Computed values

With ωB97M-V//ωB97X-D3(BJ), we obtain for the reactant complex of the gas-phase ligand exchange Pt(MeCp)(CH3)3 + AlCl3 → Pt(MeCp)(CH3)2Cl + Al(CH3)Cl2 (total electron spin 0) (remark: not checked against measurements) an enthalpy relative to the separated reactants at 298 K of -53.0 kJ mol⁻¹. With RPBE, we obtain for a Si dangling bond (backed by three Si, a centre of the Pb family) near the interface of (110) silicon with a SiO2 overlayer (0.9 Å into the Si from interface 1, total charge 0, reaction: Si• + HF → Si-F + H) (remark: one path at one site in one model; the released atom ends up bonded, not free; not checked against measurements) an energy of the initial state with respect to the neutral dangling bond plus free HF of 0.42 eV, a transition-state energy relative to the isolated neutral dangling bond and gas-phase HF of 1.33 eV, a final-state energy on the reaction path, measured from the unreacted neutral dangling bond and isolated HF of 0.20 eV and a ΔE_rxn (separated reactants → separated products) of 0.54 eV. With HSE06-D3(BJ)//r2SCAN+rVV10, we obtain for the etch step (*O)2SiF2 + COF2(g) → (*O)SiF3 + *OCOF (COF2 breaking the Si-O back bond; once the site has reacted with 1 HF) on α-cristobalite SiO2(101) with 4.9 F per nm² (1.63 nm² cell) (remark: not checked against measurements) an energy of adsorption before reaction (negative = favourable) of -0.21 eV, an energy change on forming the product from the separated reactants of -0.05 eV and an E(product) − E(separated reactants) at the best site found of -0.28 eV. With DFT-HSE06, we obtain for Cu on Zn's site in wurtzite ZnO (P63mc) (charge +1, spin 1, about C1 symmetry, nucleus: Zn with 4 O at 1.95 to 2.04 Å, 3.21 Å from the atom with the most spin, mean of 3 alike) a quadrupole coupling constant of ⁶⁷Zn of 11.4 MHz, a η of 0.42, an integrated spin magnetization in the atom's Voronoi volume of 0.003 electrons, a s-orbital spin population in the atom's PAW sphere of -0.002 electrons and a d-orbital spin population in the atom's PAW sphere of 0.005 electrons. Calculations on the N_O-Ge_La associate in hexagonal lanthanum oxide (charge +2, at a 4-fold site of O, C1 symmetry, local vibrational mode: the 2nd highest of 3 found about its light atoms) with DFT-r2SCAN (remark: further local modes may be missing) yield a squared amplitude of the normalised mass-weighted eigenvector on a nearby O atom (highest value among 3 such atoms) of 0.35, a squared amplitude of the normalised mass-weighted eigenvector on a nearby O atom (2nd largest value among 3 such atoms) of 0.23, a proportion of the vibrational mode's kinetic energy localised on the nitrogen of the defect of 0.14, a fractional contribution to the mode kinetic energy from a Ge neighbour 1.85 Å away from the N of the defect of 0.12, a normalised kinetic energy distribution (KED) weight of the O atom contributing 3rd most to the mode out of 3 nearby of 0.07 and a modal KE fraction (O neighbour, 1.51 Å from defect N) of 0.04. Calculations on α-PbO2-type TiO2 with 2 W for Ti and 1 Ti vacancy in 8 formula units (most stable configuration found, fully relaxed cell) with HSE06 on r2SCAN+rVV10 geometries (remark: the same calculation in r2SCAN+rVV10 missed its lab check; these methods wrongly put other TiO2 phases below rutile; the α-PbO2-type cell's phonons weren't tested) yield a ΔE_tot w.r.t. the rutile-type phase of 45.8 meV per formula unit. Calculations on an O atom (bonded to 2 In, 1 Ga and 1 Zn; 3.32 Å from the defect) at interstitial H (charge -1; as a hydroxyl; nearest metals Zn at 2.6 Å, Zn at 2.7 Å, In at 2.7 Å, In at 2.9 Å and Zn at 3.4 Å) in amorphous InGaZnO4 (a-InGaZnO4) with DFT-r2SCAN (remark: not checked against measurements; a learned potential made the glass; it may ionize in a larger cell; metals trap two of the electrons, and in HSE06 such forms are almost never as stable as charge +1; without the cell's charged background, about 0.2 eV higher per unit of positive charge; with the core hole its sign may differ) yield a ΔEB(O 1s, initial state) with respect to the pristine-film O average of 0.11 eV and an initial-state ΔBE(O 1s) vs. the same atom without the defect of 0.04 eV. With PBEsol ΔSCF on r2SCAN+rVV10 geometries, we obtain for an F atom (in F5Mo; bonded to Mo; accepting 2 H bonds from O) of reacted MoF6 (split into F5MoO (with O from the slab, with no bond to the surface) and F (on Al)) on amorphous Al2O3 surface with OH at an areal density of 7.2 nm⁻² (at a coverage of 0.90/nm²) (remark: not checked against measurements; one small patch, and a learned potential made the glass; the surface is metastable, as it has a lower form; includes a rearrangement of the slab; other products may be lower) a F 1s binding energy shift relative to F bonded to Mo in gas-phase MoF6 of -3.38 eV. With DFT-r2SCAN, we obtain for a Ga atom (bonded to 4 O; to 5 O without the defect; 2.10 Å from the defect) at an O vacancy holding one H (charge +1; as H on metal; the missing O was bonded to 3 In and 1 Ga; nearest metals In at 2.1 Å, Ga at 2.1 Å, In at 2.4 Å, In at 2.6 Å and In at 3.3 Å) in a-In-Ga-O (cation ratio In:Ga = 2:1) (remark: not checked against measurements; a learned potential made the glass; without the cell's charged background, about 0.2 eV higher per unit of positive charge; with the core hole its sign may differ) a ΔEB(Ga 1s, initial state) with respect to the pristine-film Ga average of 0.38 eV and an initial-state ΔBE(Ga 1s) vs. the same atom without the defect of 0.45 eV. Calculations on an Al atom (bonded to 3 C, and to 2 O of the surface) of intact adsorbed AlMe3 on HfO2(-111) (monoclinic, hydroxylated, 2.3 terminal OH nm⁻² + 2.3 bridging OH nm⁻²) (at a coverage of 0.76/nm²) with PBEsol ΔSCF on r2SCAN+rVV10 geometries (remark: not checked against measurements) yield an Al 2p3/2 BE shift from Al bound to 3 C in gas-phase TMA of -1.23 eV. With PBE0-D3(BJ), we obtain for gaseous PEtCl2 an interatomic distance between the central phosphorus atom and the carbon atom of the ligand of 1.835 Å, an interatomic distance between the central phosphorus atom and the chlorine atom of the ligand of 2.063 Å, an IAO atomic charge at the P center of 0.66 e and a q_Bader(P), central atom of 1.57 e. With r2SCAN+rVV10 on rescaled rev-vdW-DF2 geometries, we obtain for a stepped Ru(10-15) slab with one Hf-for-Ru substitution in its topmost atomic plane (remark: the same calculation in rev-vdW-DF2 missed its lab check on pure metals) a ΔE_sub (Hf from Hf(s), Ru to Ru(s)) of -1.93 eV and a segregation energy relative to the equivalent site 3.9 Å below the surface (negative if this site is favored) of -0.93 eV. Calculations on Au5Ba (P6/mmm) (structure optimized with r2SCAN) with r2SCAN + spin-orbit coupling yield an areal ballistic conductance for transport normal to the (0001) plane of 0.596 ×10¹⁵ S/m², an areal ballistic conductance for transport normal to the (10-10) plane of 0.411 ×10¹⁵ S/m², an areal ballistic conductance for transport normal to the (11-20) plane of 0.430 ×10¹⁵ S/m² and an areal ballistic conductance for transport normal to the (10-11) plane of 0.557 ×10¹⁵ S/m². Calculations on the gas-phase electron-impact dissociative ionization GeH2Br + e⁻ → Br⁺ + GeH2 + 2e⁻ with B2GP-PLYP-D3(BJ)//ωB97X-D3(BJ) (remark: not checked against measurements) yield a minimum energy thermochemically required for the reaction at 0 K of 14.16 eV. With transition-state theory on optB88-vdW//r2SCAN+rVV10, we obtain for bis(cyclopentadienyl)dihydridomolybdenum adsorbed on a-Si3N4 with 4.3 NH2/nm² and 4.3 NH/nm² (in-plane cell area 1.16 nm², pressure of the gas 10 Pa) (remark: not checked against measurements; one patch of a glass that a learned potential made; the slab has a lower form) a log₁₀ of the equilibrium fractional surface coverage of the undissociated molecule at 250 °C, reactions excluded of -4.9. With optB86b-vdW on r2SCAN geometries, we obtain for Co diffusing interstitially in tantalum diboride (P6/mmm) (remark: not checked against measurements) an Em in the (001) plane of 2.87 eV, an activation energy for migration in three dimensions of 3.09 eV, a solution energy at the highest saddle point, relative to bulk Co of 6.73 eV, a relative energy of the true interstitial configuration, referenced to the most stable configuration with the atom on a host site of 2.65 eV and a migration barrier for purely interstitial diffusion, without occupying a host lattice site of 0.23 eV. Calculations on Pd on Si's site next to interstitial H in diamond cubic Si (Fd-3m) (net spin 0 μB at charge +1 and 1 μB at charge 0) with DD-r2SCAN (remark: other motions may carry the capture; the carrier changes its orbital on the way; such barriers missed their lab check, and real ones can be far lower) yield a Marcus activation energy for hole capture by the defect in charge state 0 of 0.17 eV. Calculations on (3-aminopropyl)triethoxysilane adsorbed on TiN(111), with a full layer of O in the places of the next N, and H on one O in three (undissociated, 0.62 molecules/nm²) with r2SCAN+rVV10 (remark: an idealized termination; at best metastable, as a reacted form is lower in r2SCAN+rVV10) yield a deformation energy of the surface of 0.48 eV, a ΔE_def of the adsorbate of 0.12 eV, an interaction energy of the deformed adsorbate and surface of -2.49 eV and a nonlocal correlation contribution to the adsorption energy (dispersion) of -0.75 eV. Calculations on CH2C(O)O(ads) → CH2(ads) + CO2(ads) on Mo(111) with optB88-vdW//rev-vdW-DF2 (remark: not checked against measurements) yield a reaction energy with each species adsorbed separately of 0.30 eV. With r2SCAN-D4//ωB97X-D3(BJ), we obtain for NH2⁻ formation from gaseous Ge(NH2)4 by electron-induced ion-pair dissociation, leaving Ge(NH2)3⁺ (remark: not checked against measurements) a minimum energy thermochemically required for the reaction at 0 K of 9.13 eV. Calculations on perovskite (SrTiO3)_8 containing 3 Sr-site Y and 3 Ti-site Al (one special quasirandom structure, stress-free geometry, space group P1, pseudocubic a ≤ b ≤ c, mechanically clamped single domain at 0 K) with r2SCAN+rVV10 with PBEsol's Born charges and ε∞ (remark: this method missed its lab check; the cell is polar, so this may be a frozen ferroelectric's response; omits the quantum motion that keeps real SrTiO3 non-polar) yield a minimum principal static relative permittivity of 41.1, an intermediate principal static relative permittivity of 72.6 and a largest principal static dielectric constant of 99.3. Calculations on wurtzite-phase GaN ((0001) thin film under -3% biaxial strain) with DFT-r2SCAN (remark: not checked against measurements) yield a low-frequency dielectric constant for E ⊥ c, clamped cell of 8.88 and a static dielectric tensor component ε33 at fixed strain of 10.28. Calculations on Mn at the Σ5 (310)[001] symmetric tilt grain boundary in fcc Ir (substituting on the most compressed Ir site, one solute atom per 0.94 nm²) with DFT-r2SCAN (remark: this method missed its lab check) yield an impurity segregation energy with respect to the substitutional position in bulk Ir (negative = attractive) of -0.01 eV. With LC-ωPBE, we obtain for missing O atom near the interface of amorphous SiO2 with amorphous InGaZnO4, atomistic model 2 (5.4 Å into the amorphous SiO2 from interface 1, total charge 0, reaction: Si-Si + a free H atom → Si• + H-Si, or a bridge of H) (remark: one path at one site in one model; the start was held apart, and is no minimum; a doubtful saddle; no saddle lies above both ends; not checked against measurements) a forward activation energy of 0.00 eV. With RPBE//rev-vdW-DF2, we obtain for the reaction Pt(cyclo[CCHCHCHCH])(CH3)3* → Pt(CH3)3* + cyclo[CCHCHCHCH]* on Si-terminated PtSi(011) (axes b < a < c) an activation barrier relative to the adsorbed reactant of 0.71 eV. Calculations on the gas-phase oxidative addition CoCp(CO) + HCl → CoHCpCl(CO) with ωB97X-D3(BJ) yield a ΔS‡(298 K, 1 bar) from separated reactants on the triplet surface of -130.6 J/(mol K) and a vibrational zero-point energy of the triplet transition state relative to that of the isolated reactants of -1.1 kJ mol⁻¹. Calculations on a w-AlN(0001) capacitor (Cu(110) electrodes, shorted, V = 0) (8 cation layers thick, fcc Cu strained to match the film, abrupt interfaces, single domain) with r2SCAN+rVV10 (remark: not checked against measurements) yield a zero-field out-of-plane polarisation of the structure at the film centre, referenced to the layered hexagonal structure of 131.9 μC cm⁻², an electric displacement field at the center of the film of 129.1 μC cm⁻², an εzz at the film center (relative to bulk at the same in-plane lattice) of -0.2 % and a bulk value of the average out-of-plane cation–anion polar shift of 0.59 Å. Calculations on ScRuP (P-62m) (r2SCAN structure) with r2SCAN + spin-orbit coupling yield an areal ballistic conductance for transport normal to the (0001) plane of 0.811 ×10¹⁵ S/m², an areal ballistic conductance for transport normal to the (10-10) plane of 0.137 ×10¹⁵ S/m², an areal ballistic conductance for transport normal to the (11-20) plane of 0.136 ×10¹⁵ S/m² and an areal ballistic conductance for transport normal to the (10-11) plane of 0.688 ×10¹⁵ S/m². With r2SCAN+rVV10, we obtain for wurtzite AlN with substitutional Zn on 18.8% of cations, charge-compensated by N vacancies on 6.25% of the N sublattice (cell and ions relaxed to zero stress, single Al39Zn9N45 SQS cell) a CN_eff(Al) of 3.9, a mean bond distance of Al to its bonded neighbours of 1.883 Å, a CN_eff(Zn) of 3.2, a mean bond distance of Zn to its bonded neighbours of 1.969 Å, a CN_eff(N) of 4.0 and a mean bond distance of N to its bonded neighbours of 1.895 Å. Calculations on polar orthorhombic (Pca21) HfO2 with Si on 3.12% of the cation sites and Sn on 3.12% of the cation sites (cell and ions relaxed to zero stress, single Hf30SiSnO64 SQS cell) with DFT-PBEsol (remark: not checked against measurements) yield a Hill-averaged bulk modulus of 194 GPa and a shear modulus G (VRH) of 100 GPa. With HSE06 + Boltzmann transport with a constant mean free path, we obtain for fluorite-type PtGa2 (Fm-3m) (r2SCAN structure) (remark: the same calculation in r2SCAN missed its lab check) a low-field ordinary Hall constant at 295 K (positive if hole-like) of 0.533 ×10⁻¹⁰ m³/C. With HSE06-D3(BJ)//r2SCAN+rVV10, we obtain for the reaction Zn* + 2 F* + 2 NH3(g) → Zn vacancy + ZnF2(NH3)2(g) at a top Zn atom (originally bonded to 5 F) on ZnF2 (110) surface (surface unit cell of 1.65 nm²) (remark: not checked against measurements) an energy of the overall reaction per atom removed of 1.86 eV.